{"formula": "LaNiGe2", "sg": "Cmcm", "xc": "DFT-r2SCAN", "magnetic moment [μ_B/atom]": 0.00}
{"formula": "NbTi4Sr5N10", "sg": "P4/n, no. 85", "xc": "r²SCAN+rVV10", "magnetic moment [μ_B/atom]": 0.00}
{"formula": "Mg3Er4Si2", "sg": "P2/m, no. 10", "xc": "DFT-r2SCAN", "remark": "4f moments left out", "magnetic moment [μ_B/atom]": 0.00}
{"formula": "Pt2YK", "sg": "Pmmn, no. 59", "xc": "DFT-r2SCAN", "magnetic moment [μ_B/atom]": 0.00}
{"formula": "Al2SbAs", "sg": "P6_3mc, no. 186", "xc": "r²SCAN+rVV10", "magnetic moment [μ_B/atom]": 0.00}
{"formula": "NaSiB3", "sg": "R-3m", "xc": "r²SCAN+rVV10", "magnetic moment [μ_B/atom]": 0.00}
{"formula": "Ba2Pb4O2H2S5", "sg": "R-3m, no. 166", "xc": "vdW-DF3-opt2", "magnetic moment [μ_B/atom]": 0.00}
{"formula": "B7AsO12", "sg": "P-1, no. 2", "xc": "DFT-r2SCAN", "magnetic moment [μ_B/atom]": 0.00}